{"compound": "MnO6Sr2Te", "space_group": "No. 148", "method": "r2SCAN+U", "density [g/cm³]": 5.78, "energy above competing phases [meV/atom]": -45}
{"compound": "Cu2LiP2Y", "space_group": "No. 164", "method": "r2SCAN", "density [g/cm³]": 5.27, "energy above competing phases [meV/atom]": -36, "cohesive energy [eV/atom]": 4.28, "states at Fermi level [per eV per atom]": 0.05}
{"compound": "Rb2MnF6 (rubidium hexafluoromanganate(IV))", "space_group": "No. 164", "method": "PBE", "density [g/cm³]": 3.70, "energy above competing phases [meV/atom]": 13, "cohesive energy [eV/atom]": 4.08, "expt.": "Rb2MnF6 (cubic, K2PtCl6 type, Fm-3m): density = 3.73 g/cm³ (X-ray density)"}
{"compound": "Ba2CoO3", "space_group": "No. 129", "method": "r2SCAN+U", "density [g/cm³]": 6.11, "energy above competing phases [meV/atom]": 58}
{"compound": "Ir3Si5Th2", "space_group": "No. 72", "method": "r2SCAN", "density [g/cm³]": 11.33, "energy above competing phases [meV/atom]": -45, "cohesive energy [eV/atom]": 6.72, "states at Fermi level [per eV per atom]": 0.20}
{"compound": "CoGeLa", "space_group": "No. 129", "method": "r2SCAN", "density [g/cm³]": 7.08, "energy above competing phases [meV/atom]": 37, "cohesive energy [eV/atom]": 4.78, "states at Fermi level [per eV per atom]": 0.44}
{"compound": "K2NiF4-type Rb2ZnF4", "space_group": "I4/mmm", "method": "r2SCAN", "density [g/cm³]": 4.44, "energy above competing phases [meV/atom]": -12, "cohesive energy [eV/atom]": 3.78}
{"compound": "FeGdLaSi2", "space_group": "No. 12", "method": "PBE", "density [g/cm³]": 6.49, "energy above competing phases [meV/atom]": 69, "cohesive energy [eV/atom]": 4.99, "states at Fermi level [per eV per atom]": 0.67}
{"compound": "Na5ZnSiP", "space_group": "Pmm2", "method": "LAK", "density [g/cm³]": 2.37}
{"compound": "Sr2BiFeO6", "space_group": "I4/m", "method": "r2SCAN+U", "density [g/cm³]": 6.73, "energy above competing phases [meV/atom]": 6}
{"compound": "beta-lead(II) oxide", "space_group": "No. 57", "method": "rev-vdW-DF2", "density [g/cm³]": 9.33, "energy above competing phases [meV/atom]": -188, "expt.": "density = 9.6 g/cm³ (β, orthorhombic (massicot))"}
{"compound": "As3NbNi3Zn2", "space_group": "No. 44", "method": "r2SCAN", "density [g/cm³]": 7.63, "energy above competing phases [meV/atom]": 21, "cohesive energy [eV/atom]": 3.91, "states at Fermi level [per eV per atom]": 0.03}
{"compound": "O6UV2", "space_group": "No. 162", "method": "r2SCAN+U", "density [g/cm³]": 7.04, "energy above competing phases [meV/atom]": 63}
{"compound": "ClINi", "space_group": "No. 87", "method": "r2SCAN+rVV10", "density [g/cm³]": 4.91, "energy above competing phases [meV/atom]": 52, "cohesive energy [eV/atom]": 3.24}
{"compound": "GeTiZr", "space_group": "No. 129", "system": "spin-paired calculation", "method": "r2SCAN", "density [g/cm³]": 6.46, "cohesive energy [eV/atom]": 5.56, "states at Fermi level [per eV per atom]": 0.81}
{"compound": "BaGa2S6Si", "space_group": "No. 1", "method": "PBE", "density [g/cm³]": 3.45, "energy above competing phases [meV/atom]": 7, "cohesive energy [eV/atom]": 4.05, "expt.": "BaGa2S6Si (trigonal, R3): density = 3.622 g/cm³ (calculated from lattice parameters, X-ray)"}
{"compound": "Ra11Sb4Se5", "space_group": "No. 12", "method": "r2SCAN", "density [g/cm³]": 6.06, "cohesive energy [eV/atom]": 3.60}
{"compound": "KNiO9P3", "space_group": "No. 146", "method": "PBE", "density [g/cm³]": 2.60, "energy above competing phases [meV/atom]": -59, "cohesive energy [eV/atom]": 5.15}
{"compound": "H2Na2Pt", "space_group": "No. 139", "system": "spin-paired calculation", "method": "HSE06", "density [g/cm³]": 5.59}
{"compound": "CaHf2O6Sr", "space_group": "No. 26", "method": "r2SCAN", "density [g/cm³]": 7.31, "energy above competing phases [meV/atom]": 10, "cohesive energy [eV/atom]": 7.01}
{"compound": "UO3 (uranium trioxide)", "space_group": "No. 62", "system": "spin-paired calculation", "method": "r2SCAN", "density [g/cm³]": 6.55, "cohesive energy [eV/atom]": 6.73, "expt.": "UO3 (phase not stated): density = 7.29 g/cm³ (288 to 298 K)"}
{"compound": "AgAl2Cl7", "space_group": "Cc", "method": "r2SCAN+rVV10", "density [g/cm³]": 2.65, "energy above competing phases [meV/atom]": 32, "cohesive energy [eV/atom]": 3.57}
{"compound": "La3MnO", "space_group": "Pm-3m", "method": "r2SCAN", "density [g/cm³]": 6.21, "energy above competing phases [meV/atom]": 39, "cohesive energy [eV/atom]": 4.77, "states at Fermi level [per eV per atom]": 0.75}
{"compound": "FeLiO4", "space_group": "No. 86", "method": "r2SCAN+U", "density [g/cm³]": 2.60, "energy above competing phases [meV/atom]": 427}